crystal	space group	method	cell parameter a [angstrom]	unit cell dimension b [angstrom]	unit-cell parameter c [angstrom]
K<sub>2</sub>MgFeF<sub>6</sub>	Cmmm, #65	PBE+U	5.772	5.859	8.283